First-principles data

- substitutional S on the Si site at the Si-terminated CoSi2(111)/Ru(0001) coincidence interface, one solute atom per 0.86 nm², matched at 7:13 surface cells, rotated by 5.2°, Ru strained by 2% and 2%: r²SCAN (remark: not checked against measurements; an idealized interface, with no sites tried inside the Ru; the conductor would break within itself first) free-surface segregation energy from a substitutional site in bulk CoSi2 (negative if bound) (solute on the Ru fracture surface) -2.41 eV
- substitutional Co on the Si site at the Si-terminated CoSi2(111)/Ti(0001) coincidence interface, one antisite atom per 0.86 nm², matched at 7:12 surface cells, rotated by 10.9°, Ti strained by -2.2% and -2.2%: r²SCAN (remark: not checked against measurements; an idealized interface, with no sites tried inside the Ti; the partner has distorted; the host has moments that may be an artifact; the interface was relaxed in a higher electronic state; the conductor would break within itself first) free-surface segregation energy from a substitutional site in bulk CoSi2 (negative if bound) (antisite atom on the CoSi2 fracture surface) -0.94 eV
- Cu replacing Si at the coincidence-lattice interface between Si-terminated CoSi2(111) and Ta-terminated TaN(0001) in the WC structure, one solute atom per 0.86 nm², matched at 7:12 surface cells, rotated by 10.9°, TaN strained by -2.2% and -2.2%: r²SCAN (remark: not checked against measurements; an idealized interface, with no sites tried inside the TaN; the conductor would break within itself first) free-surface segregation energy from a substitutional site in bulk CoSi2 (negative if bound) (solute on the CoSi2 fracture surface) -0.28 eV
- Al-for-Si substitution at the CoSi2(111)/3C-SiC(111) coincidence-lattice interface with Si/Si terminations, one solute atom per 1.10 nm², matched at 9:13 surface cells, rotated by 13.9°, SiC strained by 1.5% and 1.5%: r²SCAN (remark: not checked against measurements; an idealized interface, with no sites tried inside the SiC) free-surface segregation energy from a substitutional site in bulk CoSi2 (negative if bound) (solute on the CoSi2 fracture surface) -0.06 eV
- Si substituting for Co at the coincidence interface of Si-terminated CoSi2(111) with bcc Ta(110), one antisite atom per 1.22 nm², matched at 5:8 surface cells, rotated by 24.7°, Ta strained by 0.5% and -1.5%: r²SCAN (remark: not checked against measurements; an idealized interface, with no sites tried inside the Ta; the conductor would break within itself first) free-surface segregation energy from a substitutional site in bulk CoSi2 (negative if bound) (antisite atom on the Ta fracture surface) -1.07 eV
- Cl substituting for Si at the coincidence interface of Si-terminated CoSi2(111) with N-terminated wurtzite AlN(000-1), one solute atom per 1.10 nm², matched at 9:13 surface cells, rotated by 13.9°, AlN strained by 0.7% and 0.7%: r²SCAN (remark: not checked against measurements; an idealized interface, with no sites tried inside the AlN; may not be fully relaxed; the conductor would break within itself first) free-surface segregation energy from a substitutional site in bulk CoSi2 (negative if bound) (solute on the CoSi2 fracture surface) -3.66 eV
- Ru substituting for Co at the coincidence interface of Si-terminated CoSi2(111) with β-Si3N4(0001), one solute atom per 0.49 nm², matched at 4:1 surface cells, rotated by 0°, Si3N4 strained by -1.2% and -1.2%: r²SCAN (remark: not checked against measurements; an idealized interface, with no sites tried inside the Si3N4; the fracture surfaces are metastable) free-surface segregation energy from a substitutional site in bulk CoSi2 (negative if bound) (solute on the CoSi2 fracture surface) -0.53 eV
- Cl substituting for Co at the coincidence interface of Si-terminated CoSi2(111) with two sheets of graphene, one solute atom per 1.10 nm², matched at 3:7 surface cells, rotated by 10.9°, graphene strained by 0.1% and 0.1%: r²SCAN+rVV10 (remark: not checked against measurements; an idealized interface, with no sites tried inside the graphene) free-surface segregation energy from a substitutional site in bulk CoSi2 (negative if bound) (solute on the CoSi2 fracture surface) -3.94 eV